First-principles data

| Crystal | System | Functional | Remark | Dissociation energy D_0 [eV] |
|---|---|---|---|---|
| fragmentation of gas-phase RuH(PF3)⁺ to PF3⁺ and neutral RuH | - | ωB97M-V//ωB97X-D3(BJ) | not checked against measurements | 5.57 |
| gas-phase decomposition of the RhF2(OH)⁻ anion to OH⁻ and neutral RhF2 | - | ωB97M-V//ωB97X-D3(BJ) | not checked against measurements | 3.35 |
| removal of one neutral chlorine atom from gaseous NbF4Cl⁻ to leave NbF4⁻ | - | ωB97M-V//ωB97X-D3(BJ) | not checked against measurements | 4.34 |
| gas-phase Cl-loss channel C2H3Cl⁻ → C2H3⁻ + Cl (parent anion made up of loosely bound fragments) | parent molecule: chloroethylene | ωB97M-V//ωB97X-D3(BJ) | not checked against measurements; the ion is at best metastable | 3.24 |
| the gas-phase dissociation ZnMe(NCO)⁺ → Zn(NCO) + CH3⁺ | - | ωB97M-V//ωB97X-D3(BJ) | not checked against measurements | 2.88 |
| loss of F⁻ from gaseous ReF6⁻ to give ReF5 | - | ωB97M-V//ωB97X-D3(BJ) | not checked against measurements | 4.98 |
| removal of one neutral chlorine atom from gaseous AlCl2(NiPr2)⁻ to leave AlCl(NiPr2)⁻ | - | ωB97M-V//ωB97X-D3(BJ) | not checked against measurements | 3.95 |
| gas-phase dissociation CF2=CH⁺ → CF2 + CH⁺ | parent molecule: 2,2-difluorovinyl radical | ωB97M-V//ωB97X-D3(BJ) | not checked against measurements; a ground state's spin is unsure | 5.37 |
| the gas-phase dissociation CdF2⁺ → CdF + F⁺ | - | ωB97M-V//ωB97X-D3(BJ) | not checked against measurements | 9.04 |
| gas-phase dissociation InCl2(NiPr2)⁺ → InCl2 + NiPr2⁺ (rearranged) | - | ωB97M-V//ωB97X-D3(BJ) | not checked against measurements | -0.04 |
| the gas-phase dissociation TiCl(OMe)2⁺ → TiCl(OMe) + OCH3⁺ (rearranged) | - | ωB97M-V//ωB97X-D3(BJ) | not checked against measurements | 4.15 |
| loss of H⁻ from gaseous SiH2(NSi2H6)⁻ to give SiH(NSi2H6) | - | ωB97M-V//ωB97X-D3(BJ) | not checked against measurements | 3.24 |
| fragmentation of gas-phase SeO(OH)⁺ to OH⁺ and neutral SeO | - | ωB97M-V//ωB97X-D3(BJ) | not checked against measurements | 6.51 |
| gas-phase dissociation Rh(EtCp)(C2H4)⁺ → Rh(C2H4) + EtCp⁺ | - | ωB97M-V//ωB97X-D3(BJ) | not checked against measurements; a ground state's spin is unsure | 4.65 |
| gas-phase dissociation In(Me-amd)⁺ → In + Me-amd⁺ (rearranged) | Me-amd: N,N'-dimethylacetamidinato | ωB97M-V//ωB97X-D3(BJ) | not checked against measurements | 4.39 |
| [W(C6H6)]⁺ → [C6H6]⁺ + W (gas phase) | - | ωB97M-V//ωB97X-D3(BJ) | not checked against measurements; a ground state's spin is unsure | 5.21 |
| gas-phase dissociation Ge(OH)(OtBu)⁺ → Ge(OH) + OtBu⁺ (rearranged) | - | ωB97M-V//ωB97X-D3(BJ) | not checked against measurements | 0.81 |
| reaction CF3CO⁺(g) → CF3⁺(g) + CO(g) | parent molecule: trifluoroacetyl radical | ωB97M-V//ωB97X-D3(BJ) | not checked against measurements | 0.64 |
| gas-phase cleavage of the parent ion SiHBr⁺ into the fragment ion SiBr⁺ and atomic H | - | ωB97M-V//ωB97X-D3(BJ) | not checked against measurements | 1.21 |
| gas-phase dissociation Ag(O2CH)⁺ → Ag + O2CH⁺ (rearranged) | - | ωB97M-V//ωB97X-D3(BJ) | not checked against measurements | 1.38 |
| gas-phase dissociation BCl(NMe2)2⁺ → B(NMe2)2 + Cl⁺ | - | ωB97M-V//ωB97X-D3(BJ) | not checked against measurements | 10.34 |
| gas-phase dissociation SiH(NMe2)⁺ → Si(NMe2) + H⁺ | - | ωB97M-V//ωB97X-D3(BJ) | not checked against measurements | 8.61 |
| gas-phase dissociation Zr(OMe)4(CO)⁺ → Zr(OMe)4 + CO⁺ | - | ωB97M-V//ωB97X-D3(BJ) | not checked against measurements | 5.70 |
| gas-phase dissociation GeMe2(tBu)⁻ → GeMe(tBu)⁻ + CH3 | - | ωB97M-V//ωB97X-D3(BJ) | not checked against measurements | 2.77 |
| the gas-phase dissociation BBr3(SMe2)⁻ (in loosely held pieces) → BBr2(SMe2)⁻ (as loosely held pieces) + Br | - | ωB97M-V//ωB97X-D3(BJ) | not checked against measurements; a ground state's spin is unsure | 4.02 |
| gas-phase cleavage of the parent ion SiCl(OSiH3)⁺ into the fragment ion Si(OSiH3)⁺ and atomic Cl | - | ωB97M-V//ωB97X-D3(BJ) | not checked against measurements | 1.69 |
| the gas-phase dissociation SnCl3(OEt)⁺ → SnCl3⁺ + OEt | - | ωB97M-V//ωB97X-D3(BJ) | not checked against measurements; a structure keeps a stray imaginary mode; the ion is at best metastable | 1.91 |
| gas-phase dissociation Fe(O2CH)2⁻ (rearranged) → Fe(O2CH) + O2CH⁻ | - | ωB97M-V//ωB97X-D3(BJ) | not checked against measurements; a ground state's spin is unsure | 2.86 |
| the gas-phase dissociation Si(OMe)3(OAc)⁺ → Si(OMe)3 + OAc⁺ (rearranged) | - | ωB97M-V//ωB97X-D3(BJ) | not checked against measurements | 3.81 |
| gas-phase dissociation iPrNH2⁺ → (CH3)2CNH2 + H⁺ | parent molecule: isopropylamine | ωB97M-V//ωB97X-D3(BJ) | not checked against measurements | 8.63 |
| gas-phase cleavage of the parent ion MnBr(CO)⁺ into the fragment ion Mn(CO)⁺ and atomic Br | - | ωB97M-V//ωB97X-D3(BJ) | not checked against measurements | 3.29 |
| gas-phase dissociation HfMe(NMe2)⁺ → HfMe + NMe2⁺ | - | ωB97M-V//ωB97X-D3(BJ) | not checked against measurements; a ground state's spin is unsure; the ion is taken intact, though it has a lower isomer | 6.56 |